First-principles data

crystal & space group & case & method & result \\
\hline
Nb4Te2O13(TeO3) & P21 & - & r2SCAN+D4 & magnetic moment per atom 0.00 Bohr magnetons per atom \\
monoclinic ClH$_2$SiTl & P2$_1$/m & - & HSE06 hybrid DFT & calculated bandgap energy 3.14 eV \\
tetragonal AgHg$_2$InTe$_4$ & I-42m & - & r2SCAN+rVV10 & volume 34.1 Å3/atom \\
orthorhombic Ac$_2$CsCuSSe$_3$ & Cmcm & element: Cu & PBEsol, harmonic & one-dimensional root mean square displacement of copper atoms at 298 K (PBEsol) 0.155 Å \\
orthorhombic GaO$_2$Rb & Pbca & - & HSE06 hybrid DFT & calculated minimum vertical gap between the valence and conduction bands 4.90 eV \\
monoclinic Sm2VO4(PO4) & Pc & - & r2SCAN meta-GGA & D$_{calc}$ 5.68 g/cm3; decomposition energy (negative if stable) 31 meV atom⁻¹ \\
tetragonal LiPSn & P4/nmm & - & r2SCAN meta-GGA & D$_{calc}$ 4.50 g/cm3; cohesive energy of the solid 3.02 eV per atom; Fermi-level density of states 0.01 per eV per atom \\
NaGaGeO4 & I-4 & - & r2SCAN meta-GGA & ε$_∞$ 2.75; frequency of the lowest-lying optical mode 129 1/cm; highest phonon frequency at Γ with the non-analytical term correction 866 1/cm; frequency ω for in-phase motion of sodium and its periodic copies 185 1/cm \\
ArAs2 & P63/mmc & - & DD-r2SCANH with spin-orbit coupling & offset of the lowest direct gap above the band gap computed with DD-r²SCANH 0.60 eV \\
orthorhombic Al$_9$Os$_3$Th$_2$ & Cmcm & - & r2SCAN meta-GGA & formation energy from the elements -0.62 eV per atom \\
orthorhombic BaIn$_6$ & Cmmm & wavelength: 633, thickness: 10 & PBEsol, for the best-conducting or the mean polarisation & lowest plasmon excitation energy (polarization-averaged or polarized along the best-conducting direction) 10.19 eV \\
trigonal H$_2$Mg$_3$Sb$_2$Sr & P-3m1 & temperature: 600, doping: 20 & r2SCAN meta-GGA & n-type power factor along the best axis relative to the polycrystalline average 1.16 \\
tetragonal Co$_2$P$_2$Rb & I4/mmm & - & DFT (PBEsol) & electron-phonon resistivity at 300 K along the direction of highest conductivity 12.90 μΩ-cm; resistivity anisotropy ρ$_{max}$/ρ$_{min}$ 9.72; Ziman resistivity ρ$_e$-ph at T = 77 K 1.99 μΩ-cm; temperature coefficient of the phonon-limited resistivity at 300 K 0.398 % per K; τ$_{Drude}$(300 K) 24.9 fs; Drude plasma frequency ω$_p$ from PBEsol 3.27 eV \\
ZrBeP & P63/mmc & - & PBEsol, at 300 K with vibrations & atomic volume at 300 K with phonon contributions (PBEsol) 13.52 Å3/atom \\
tetragonal BRhRu$_2$Y & P4/mmm & - & DFT (PBEsol) & volume 14.3 Å3/atom \\
monoclinic Cl$_6$Li$_2$Ti & C2/m & - & r2SCAN+rVV10 & magnetic moment per atom 0.00 Bohr magnetons per atom \\